Simulation summary

## (11-20) PbGeCSi surface in P3m1, 5.7 Å thick film
DFT (PBEsol) results
work function Φ: 4.85 eV

## (010) HfZr5N6 surface in C2/m, 4.8 Å thick film
DFT (PBEsol) results
work function Φ: 3.19 eV

## (100) PtNiAl2 surface in Pmn2_1, 8.3 Å thick film
DFT (PBEsol) results
work function Φ: 4.83 eV

## HfTiS2Se2 in Pm, ultrathin sheet, N = 2 layers
RPBE results
work function Φ: 5.36 eV

## TiMoN2 in P-6m2, (11-20) surface, 7.0 Å film
DFT (PBEsol) results
work function Φ: 3.49 eV

## (110) LiPd2Cu surface in Fm-3m, 6.4 Å thick film
DFT (PBE) results
work function Φ: 4.53 eV

## NbWTe4 in Cm, ultrathin sheet, 1L
r2SCAN meta-GGA results
work function Φ: 5.04 eV

## SrFe2As2, (101) film, about 8 Å thick, with Bi for the outermost As
r2SCAN meta-GGA results
remark: doubtful
work function Φ: 4.45 eV

## (010) W3Mo surface in Cmmm, 4.5 Å thick film
DFT (PBE) results
work function Φ: 4.53 eV

## NaBi, (110) film, about 12 Å thick ({100} on the underlying cubic axes), with Ag for the outermost Na
DFT (PBEsol) results
work function Φ: 4.49 eV

## Co2GeSi in P21, (001) surface, 4.5 Å film
DFT (PBEsol) results
work function Φ: 4.68 eV

## Y4C4I3Br, ultrathin sheet
r2SCAN meta-GGA results
remark: doubtful
work function Φ: 4.33 eV